DFT results

MoO3·H2O [Cm] / DD-r²SCANH with spin-orbit coupling / calculated bandgap 3.89 eV
Cr₂SeS₂ [C2/m] / r²SCAN+rVV10 / max. atomic moment 2.79 Bohr magnetons / magnetization 0.00 T / energy by which FM order is favored over the best competing order -18 meV per magnetic atom
vanadium phosphide V₃P [I-4] / r²SCAN, from the Fermi surface / average plasma frequency 1.68 eV
CuBe3 [Fm-3m] / r²SCAN+rVV10 / formation energy from the elements -0.06 eV/atom
Sb₂Te₃ [P-3m1] / r²SCAN+rVV10 / calculated direct band gap 0.41 eV
HF·H₂O [P3] / r²SCAN+rVV10 / stabilisation energy of the polar phase relative to the non-polar reference 17.3 meV atom⁻¹ / energy barrier for polarization reversal 17.3 meV atom⁻¹
BiNb2S4 [R-3m] / isotropic Eliashberg theory in PBEsol / superconducting transition temperature from isotropic Eliashberg theory 2.0 K
VRbTeO₆ [P4₁] / r2SCAN / net spin moment 0.00 Bohr magnetons per atom
K₂SrCu intermetallic [P-3m1] / r2SCAN / net spin moment 0.00 Bohr magnetons per atom
Cs2HfCl4F2 [C2/m] / r²SCAN, of the electrons alone, at long wavelengths / birefringence 0.068 / refraction index 1.594
lanthanum silver cadmium arsenide LaAgCdAs₂ [P3m1] / r2SCAN / formation energy from the elements -0.84 eV/atom
CrAuTeSe [R3m] / HSE06 / V/N 25.6 Å³/atom